r²SCAN predicts that the 119Sn Mössbauer spectrum of Ca3Au3Sn2 (Cmcm) has a Sn Mössbauer isomer shift with respect to CaSnO3 or SnO2 of 1.92 mm/s, a quadrupole splitting (QS) at the Sn site of -0.82 mm/s, a main component Vzz of the EFG tensor at Sn of 9.83 ×10²¹ V/m² and an asymmetry parameter of the electric field gradient at Sn of 0.18.